Calculated properties

clean Mo(110), reaction SiH3(NiPr2) → SiH2(NiPr2)* + H* (SiH3(NiPr2) = (diisopropylamino)silane) at a full inhibitor layer of butanethiol (bound by BuSH → C4H9S* + ½ H2; 5.9 per nm²), less one molecule per cell,, 1.54 nm² cell, gas at 10 Pa by transition-state theory on r2SCAN+rVV10 (remark: not checked against measurements; from a constrained structure, not a true saddle; other bonds change too; the top may be a constrained point on the way into the layer; with estimated vibrations) => log10(k_rev/s⁻¹) at 250 °C -2.4
amorphous SiO2 with 4.1 OH per nm², MoCl5 adsorbed on a full inhibitor layer of butylphosphonic acid (bound by BuPO3H2 + OH* → PC4H10O3* + H2O; 3.4 per nm²), 1.45 nm² cell, gas at 10 Pa by transition-state theory on HSE06-D3(BJ)//r2SCAN+rVV10 (remark: not checked against measurements; one patch of a glass that a learned potential made; the slab has a lower form; with estimated vibrations) => log₁₀ of the equilibrium fractional surface coverage of the undissociated molecule at 400 °C, reactions excluded -7.6